Within PBEsol, Ag randomly substituted for Al in CuAl2 (copper dialuminide) (I4/mcm) (concentration 9% on the aluminum sublattice, 6.2 per 100 sites overall) is found to have a shortest distance from Ag to the nearest Ag of 2.77 Å, a shortest distance from Ag to the nearest Cu of 2.61 Å, a shortest distance from Ag to the nearest Al of 2.63 Å, a shortest distance from Cu to the nearest Cu of 2.35 Å, a shortest distance from Cu to the nearest Al of 2.47 Å and a shortest distance from Al to the nearest Al of 2.68 Å.